HSE predicts that ordered SnTe0.2S0.8 in Cmc21 has a calculated least direct gap of 1.17 eV.
r²SCAN predicts that Al2 Mg1 N4 Si1 in I-42m has a formation energy of -1.47 eV/atom.
r2SCAN+rVV10 gives Ga1 Ge3 Ir3 Ru1 in R3 a volume of 14.6 Å³/atom.
r2SCAN, harmonic predicts that Ru4 Sn1 Ta2 Zn1 in P4/mmm (element: Sn) has a root-mean-square displacement of Sn along one axis at 298 K by r2SCAN of 0.054 Å.
GGA-PBEsol predicts that Co3 Ga1 Ni12 in Im-3m has a phonon-limited resistivity at 300 K along the best direction of 3.55 μΩ cm, a mean spin polarisation of a current that phonons alone scatter of 89 %, a size of the mean spin polarisation of a current that phonons alone scatter of 89 % and a largest spin polarisation along any direction of a current that phonons alone scatter of 89 %.
r²SCAN gives the (101) surface of ReMnB4 in Pmmn a work function of 4.63 eV.
r2SCAN+rVV10 gives Ga2 Hg1 S2 in P-6m2 a bulk modulus of 30 GPa.
r²SCAN gives the C10 Mg1 Si10(0001) surface in R3m (remark: may be polar) a surface energy of 1.85 J/m2.
r²SCAN predicts that Pr1 Re4 Si2 in Cmmm has a formation energy of -0.46 eV/atom.
HSE06 with spin-orbit coupling gives Cs2SnSbF in R3m a share of the conduction edge's spins on one axis in HSE06 of 50 %, a spin splitting at the conduction edge in HSE06 of 0.000 meV, a band gap with spin-orbit coupling in HSE06 of 1.20 eV, a share of the valence edge's spins on one axis in HSE06 of 50 %, a spin splitting at the valence edge in HSE06 of 33 meV and a linear coefficient of the valence edge's spin splitting in HSE06 of 0.65 eV Å.
r²SCAN gives Al1 N3 Nb2 Ti3 in P4/mmm a magnetic moment of 0.00 μB/atom.
GGA-PBEsol gives the As1 Hg1 Pd1(211) surface in I4/mmm a surface energy of 0.80 J/m2.